DFT results

Calculations on SrLuCuS2Se [Cmcm] with WC (remark: doubtful: it includes the strain energy of another functional's geometry) yield an E_f of -1.72 eV per atom.
With DFT (LDA), we obtain for Pt2PdNi3 [P2/m] (with the lattice vectors of Co2PdNi3) a net magnetic moment μ of 0.28 μB per atom.
With DFT-r2SCAN, we obtain for Fe3Ge [Pm-3m] (+1% uniaxial strain along [001]) (remark: doubtful) an E_strain of -0.045 meV/atom and a uniaxial stress (tension positive) of 1.094 GPa.
Calculations on Ni4Cu3Zn [I4/mmm] (-2.4% biaxial strain in the (100) plane, other dimensions held) with MGGAC (remark: doubtful: the average over energy may be far from the value at the Fermi level itself, and can even change the other way) yield a DOS within ~0.2 eV of EF of 0.985 states/eV per atom.
Calculations on ZnCoCr3AlSe8 [R3m] with DFT-HSE06 (remark: not the ground state) yield a largest atomic spin magnetic moment of 3.163 Bohr magnetons.
With r2SCAN+SOC, we obtain for MgLa2NiIn [P4/mmm] ([110], [001] shear strain component = +4.5%) a theoretical energy gap of 0.00 eV.
Calculations on Sc2CuC2 [C2/m] with AM05 yield a theoretical energy gap of 0.00 eV.
With DFT-r2SCAN, we obtain for Mg2Sc3AlO8 [R-3m] an atomic volume of 11.4 Å^3/atom.